Crystal	Space group	Case	Method	Remark	Result
bare monoclinic HfO2(-111)	-	surface Hf atom (bonded to 6 O, and to O of the adsorbate; 1.3 Å below the adsorbate-free surface's top heavy atom) beside intact adsorbed AlMe2(OiPr), coverage 0.76 per nm²	PBEsol ΔSCF on r2SCAN+rVV10 geometries	its lab check passed, but had no case like this; less sure for a transition metal in a compound	Hf 4f7/2 BE shift from the substrate signal 0.04 eV
Er:HfO2 in the antipolar Pbca phase, 6.25 cation% Er, with compensating V_O on 1.56% of O sites	-	film constrained in plane to the (111) net of the polar phase, biaxially strained by +2%, own lowest-energy orientation, alloy modeled by one Hf30Er2O63 SQS	r2SCAN+rVV10	-	effective coordination number of Er 6.9; mean bond length of erbium atoms 2.296 Å; effective coordination number of Hf 6.6; mean bond length of hafnium atoms 2.140 Å; effective coordination number of O 3.4; mean bond length of oxygen atoms 2.145 Å
the reaction (CH3)3CNH2* + O* → CH3C(CH2)(CH3)NH2* + OH* on Ru(0001) precovered with 9.8 O per nm²	-	1.02 nm² cell	r2SCAN+rVV10//rev-vdW-DF2	the same calculation in rev-vdW-DF2 missed its lab check on clean surfaces' barriers	E_act vs. separately adsorbed reactants 1.65 eV; ΔE_TS relative to the clean surface (gas-phase reference for both) 0.83 eV
α-cristobalite SiO2(101) with 4.9 single silanols per nm²	-	band of the symmetric Ru-C stretch of CH bonded to two C and Ru (one mode per cell) at the reacting site before the step O-Ru(C5H5)* + H2O + H2O → O-Ru(OH)* + CpH + H2O (earlier: RuCp2 binds at O-H and loses Cp as CpH), 1.6 nm² cell	rev-vdW-DF2	such values missed their lab check in r2SCAN+rVV10; less sure, as it couples to atoms that were held	harmonic frequency 421 1/cm
N2O adsorbed on Rh(111) precovered with 1.3 hfac per nm²	-	1.57 nm² cell, hfac: hexafluoroacetylacetonate	RPBE//rev-vdW-DF2	the same calculation in rev-vdW-DF2 missed its lab check on clean surfaces	adsorption energy E_ads (negative = bound) 0.46 eV
CH3C(CH3)CH3 adsorbate on a tetragonal WSi2(112) slab with Si termination and a pre-existing Si adlayer of 14.5 atoms/nm²	-	simulation cell of 1.24 nm² in the surface plane	rev-vdW-DF2	the surface itself rearranges; the layer rearranges into a lower form than its reference; an adsorbed state may be short-lived; the search may have missed a lower arrangement of the layer	shortest C-Si distance (adsorbate C, surface Si) 1.93 Å; longest C-C bond length in the adsorbate 1.54 Å
Si dangling bond with two Ge back bonds and one O back bond near the interface between a HfO2/SiO2 stack and Si0.75Ge0.25(001) strained to the Si lattice constant	-	0.4 Å into the Si0.75Ge0.25 from interface 4, the lower (001) face of Si0.75Ge0.25 against SiO2, total charge 0, reaction: Si• + H2 → Si-H + H	HISS	one path at one site in one model; the same calculation in HSE06 missed its lab check	reaction energy from isolated reactants to isolated products 0.81 eV
amorphous Si3N4 with 4.3 NH2 and 4.3 NH per nm²	-	etch step (*N)2(*NH)Si(NH2) + HF(g) + H2O(g) → (*N)2(*NH)SiF + H2O(g) + NH3(g) (HF replacing NH2, with H2O as the proton's relay), at the Si that starts bonded to N at 1.71, N at 1.71, N at 1.81 and N at 1.85 Å, whose 1.71 Å bond breaks, 1.16 nm² cell	RPBE//r2SCAN+rVV10	not checked against measurements; its edge-sharing tetrahedra may be unusually reactive; one patch of a glass that a learned potential made; one site of one small amorphous model; the surface is metastable, as it has a lower form	relative energy of the separated products (separated reactants = 0) -1.11 eV; energy of reaction from infinitely separated reactants to surface-bound products prior to desorption -1.43 eV; energy change on desorption of both gaseous product molecules 0.32 eV
TiSi2 (titanium disilicide)	Cmcm, #63	Be diffusing by the vacancy mechanism, Si-site substitution plus Si vacancy, a < c < b cell convention	r2SCAN	this method missed its lab check	activation energy of diffusion at a fixed vacancy concentration 1.43 eV
second intermediate in the aqueous cleavage of the Ge-Ge bond of Ge(OH)3-GeH3 (a cluster model of germanium) by F⁻ with NH4⁺	-	3 further explicit waters, etchant at 1 mol/L, its parts already together, associative path; at this point: with the bond broken and a new group on the center	ωB97M-V/SMD//B3LYP-D4	-	intrinsic atomic orbital partial charge on the central germanium atom 1.83 e; charge of the departing Ge atom in the intrinsic atomic orbital basis -0.34 e; Ge-F Wiberg bond order (new bond) 0.63
hexagonal La2O3	P-3m1	N on O's site next to N on O's site, charge +2, spin 1, on the O site with 6 La at a mean 2.73 Å and the O site with 4 La at a mean 2.39 Å, about Cs symmetry, nucleus: La with 6 O at 2.32 to 2.83 Å and 2 N at 2.61 to 2.93 Å, 2.93 Å from the atom with the most spin	HSE06	the isotropic part lacks core polarization	isotropic hyperfine constant a_iso of ¹³⁹La 0.80 MHz; ¹³⁹La dipolar hyperfine term A_dip (A∥ = A_iso + 2A_dip) 5.10 MHz
gallium zinc oxide (amorphous, 1 Ga per 2 Zn)	-	O atom (neighbours Ga at 1.88 Å (which has 4 O), Zn at 2.01 Å (3 O), Zn at 2.06 Å (4 O), Zn at 2.10 Å (4 O); 2.31 Å from the defect) at an O vacancy holding one H (charge 0; as H on metal; the missing O was bonded to 2 Ga and 1 Zn; nearest metals Zn at 1.6 Å, Ga at 2.0 Å, Ga at 2.6 Å, Ga at 3.2 Å and Zn at 3.2 Å)	HSE06 on r2SCAN geometries	not checked against measurements; a learned potential made the glass; it may ionize in a larger cell; this form is never the stable one in HSE06	¹⁷O Fermi contact term -72.4 MHz; ¹⁷O hyperfine principal value (smallest in magnitude) -58.6 MHz; principal ¹⁷O hyperfine coupling constant of intermediate magnitude -59.2 MHz; largest-magnitude ¹⁷O A-tensor principal component -99.4 MHz
Ge dangling bond back-bonded to three O atoms near the GeO2/Ge(001) interface	-	3.7 Å into the amorphous GeO2 from interface 2, total charge 0, reaction: Ge-H + HCl → Ge-Cl + H2	r2SCAN	one path at one site in one model; an end point may not be fully relaxed; the reactants have a lower arrangement; not checked against measurements	E_TS − E_IS 2.37 eV; energy difference between final and initial states, E_f − E_i 0.37 eV
HfZrO4	Pc	Ti on Hf's site, net spin 1 μB at charge +1 and 0 μB at charge 0	DD-r2SCAN	the same atoms are lower as another defect; the host also self-traps holes; from an extrapolated curve; such barriers missed their lab check, and real ones can be far lower	classical hole-capture energy barrier from the crossing of the configuration-coordinate curves, initial charge 0 0.02 eV; Marcus barrier for hole capture in charge state 0 0.03 eV
ZnInGaO4 (IGZO)	R3m, #160	Co dopant on an In site, RTA solution at T = 300 K, modeled as ordered, spin-1/2 defects of charge +1 at 1 × 10²⁶ m⁻³, scattering by free carriers omitted	HSE06 (partly with r2SCAN force constants) + T-matrix and Boltzmann transport	the same calculation in r2SCAN missed its lab check on dopants that give free carriers; the defect's scattering is probably a little low; leaves out scattering by the defect's spin or reorientation; the change in the bonds probably reaches beyond the atoms calculated; the real, disordered material conducts heat much less well	phonon frequency at 50% thermal conductivity accumulation 1.7 THz; Λ_ph at 50% cumulative κ_ph 190 nm
RhSi (rhodium monosilicide)	Pnma, #62	Pt diffusing by the vacancy mechanism, Rh-site species + V_Rh pair, cell setting b < a < c, chemical-potential range cut off by elemental precipitation or spontaneous vacancies, stability against other compounds not imposed	r2SCAN	this method missed its lab check; diffusion in real samples may be far faster	diffusion activation energy at the equilibrium vacancy concentration under Rh-rich conditions 5.85 eV; diffusion activation energy at the equilibrium vacancy concentration under Si-rich conditions 4.16 eV
amorphous In-Ga-Zn oxide (In:Ga:Zn = 4:1:1)	-	O atom (bonded to 2 In and 1 Ga; 3.74 Å from the defect) at an O vacancy (charge 0; the missing O was bonded to 2 In, 1 Ga and 1 Zn; nearest metals Zn at 1.7 Å, Ga at 2.0 Å, In at 2.4 Å, In at 2.6 Å and Ga at 3.2 Å)	r2SCAN	not checked against measurements; a learned potential made the glass; with the core hole its sign may differ	ΔE_B(O 1s, initial state) with respect to the pristine-film O average -0.42 eV; O 1s binding energy shift in the initial-state approximation, relative to the same atom without the defect -0.50 eV
gaseous Cr(hmds)2(tmeda)	-	from the crystal with space group C2/c, 4 formula units per primitive cell	rev-vdW-DF2	-	dipole moment magnitude 8.27 D; average Cr–N bond length 2.164 Å
MoP (molybdenum monophosphide)	P-6m2, #187	WC-type phase, under pure shear stress on (0001) along [1-100]	PBEsol	-	true stress in shear at 21% strain 22.4 GPa
hydroxylated wurtzite ZnO(10-10) bearing terminal OH, bridging OH and H2O at 3.0, 3.0 and 3.0 per nm² respectively	-	F atom (in F6Mo; bonded to Mo, and to Zn of the surface; one of 3 alike) of reacted MoF6 (turned into F6MoO (with O from the slab, on Zn)), surface coverage 0.75 nm⁻²	HSE06 ΔSCF on r2SCAN+rVV10 geometries	not checked against measurements; other products may be lower	chemical shift ΔE_b of the fluorine 1s binding energy relative to fluorine bonded to molybdenum in MoF6 vapour -4.20 eV
Si(110) with adsorbed H covering the rest of the surface	-	gain peak (mostly the Si-H stretch of SiH bonded to Si) in the infrared difference spectrum (after less before, reacting groups only, field normal to the surface, 20 cm-1 line width) of the step Si2H5* → SiH* + SiH4(g) (at two bonded surface atoms (Si-Si2H5 and Si-H)), lateral cell size 1.3 nm²	r2SCAN+rVV10	not checked against measurements; the product may have lower forms	IR intensity increase ΔI per cell, as one line of the same peak height 2.8 km/mol
the reaction N2H4* + F* → NH2NH* + HF* on Ir(211) precovered with 12.8 F per nm²	-	1.09 nm² cell	optB88-vdW//rev-vdW-DF2	the same calculation in rev-vdW-DF2 missed its lab check on clean surfaces' barriers; the layer rearranges into a higher form than its reference, and a lower one may exist; an adsorbed state may be short-lived	E_TS − E(separately adsorbed products) 0.74 eV
gallium zinc oxide (amorphous, 5 Ga per 1 Zn)	-	Ga atom (with a share of the trapped electrons; neighbours O at 1.93, 1.95 and 1.97 Å; nearest metal Zn at 2.60 Å; 1.29 Å from the defect) at an O vacancy (charge 0; the missing O was bonded to 2 Ga and 1 Zn; nearest metals Ga at 1.3 Å, Zn at 1.8 Å, Ga at 2.4 Å, Ga at 2.9 Å and Zn at 3.5 Å)	LAK ΔSCF on r2SCAN geometries	not checked against measurements; a learned potential made the glass	Ga 2p core-level shift (CLS) from the mean Ga binding energy in the pristine film -0.69 eV
Mg-doped polar orthorhombic HfO2 (Pca2₁) with Mg on 6.25% of cation sites and charge-compensating vacancies on 3.12% of O sites	-	(001)-oriented film at -2% biaxial strain, single Hf30Mg2O62 special quasirandom structure	r2SCAN+rVV10	not checked against measurements	unit-cell edge length a 5.100 Å; b 4.923 Å; lattice constant c 5.124 Å
gas-phase protolysis MoHCp(CO)3 + HCOOH → Mo(HCOO)Cp(CO)3 + H2	-	-	r2SCAN-D4//ωB97X-D3(BJ)	the same calculation in ωB97M-V missed its lab check on transition metals' reaction enthalpies	enthalpy change from reactants to products at 298 K 12.5 kJ/mol
reaction Hf(N(CH3)2)4* + H* → Hf(N(CH3)2)3* + HN(CH3)2* on Hf/N-terminated HfN(100)	-	-	harmonic transition-state theory on r2SCAN+rVV10//rev-vdW-DF2	the same calculation in rev-vdW-DF2 missed its lab check on barriers; the saddle is only one stage's, and another may be higher; a lower minimum lies just before the saddle; DFT didn't follow the whole path	log10 of the forward rate constant in s⁻¹ at 200 °C, per site at unit coverages -7.1; log10 of the forward rate constant in s⁻¹ at 300 °C, per site at unit coverages -3.8; log10 of the forward rate constant in s⁻¹ at 400 °C, per site at unit coverages -1.5
4H-SiC(0001) with one H adatom on each top-layer Si	-	reaction Si-H* + AlMe3 → Si-AlMe2* + CH4 (ligand exchange on a hydrogen-ended surface), periodic cell with a 0.98 nm² cross section	r2SCAN+rVV10	on the hexagonally stacked one of this polytype's two terraces	ZPE(TS) − ZPE(adsorbed reactants) 0.00 eV; ΔZPE‡ relative to the separated reactants 0.04 eV; ΔZPE of adsorption prior to reaction 0.04 eV; zero-point energy correction to the reaction energy (separated reactants to separated products) 0.08 eV
the gas-phase dissociative electron attachment e⁻ + AsCl2(NiPr2) → AsCl2 + NiPr2⁻	-	-	PBE0-D3(BJ)//ωB97X-D3(BJ)	not checked against measurements	thermochemical threshold E_th(0 K) 1.81 eV
alpha-quartz germanium(IV) oxide	-	interstitial As (As_i) diffusion, path: the lowest for long-range travel, charge -1	r2SCAN	a rival form or path lies close; not checked against measurements	migration energy E_m at ΔV/V_0 = -1.5% (hydrostatic) 1.545 eV; migration energy E_m at ΔV/V_0 = +1.5% (hydrostatic) 1.478 eV; activation energy for migration under -2% biaxial strain in the (001) plane 1.610 eV; activation energy for migration under +2% biaxial strain in the (001) plane 1.409 eV; E_m under [100] uniaxial stress at -1% strain (most favourable orientation) 1.507 eV; E_m under [100] uniaxial stress at +1% strain (most favourable orientation) 1.468 eV
model 3 of SiO2 on polar 4H-SiC surfaces	-	C atom (bonded to 3 Si at 1.87 to 2.00 Å and 1 P at 1.90 Å; bonded to the added P; 1.3 Å into the 4H-SiC from the interface at the Si face (0001) of 4H-SiC) at a Si dangling bond (backed by three C) with P in place of the Si (charge 0; 0.5 Å into the 4H-SiC from the interface at the Si face (0001) of 4H-SiC) in a stack	PBEsol ΔSCF on HSE06 geometries	atoms' shifts narrowly missed their lab check; one small model of the interface	C 1s core-level shift relative to the same atom in the defect-free structure 0.31 eV; C 1s chemical shift due to initial-state effects, relative to the same atom in the defect-free system 0.44 eV; final-state contribution to the C 1s core-level shift relative to the same atom without the defect -0.13 eV
bilayer of MoSiGeN4 (N-Ge-N-Mo-N-Si-N from the bottom) on MoSi2N4 in AbBcBbA BaAcAaB stacking	-	atomic planes listed from the bottom, A/B/C for anions, layers strained to share one in-plane unit cell	optB86b-vdW	not checked against measurements	VBM relative to the vacuum level above -4.818 eV; conduction band minimum relative to the top vacuum level -3.899 eV
(110)-oriented CaTiO3/CaZrO3 perovskite superlattice	-	1/1 cation monolayers per period, no external stress, P21/c phase, a ≤ b in pseudocubic notation	PBEsol on r2SCAN+rVV10 geometries	this method missed its lab check	high-frequency dielectric constant along a 5.21; high-frequency relative permittivity ε_∞ in the b direction 5.16; high-frequency dielectric constant along c 4.86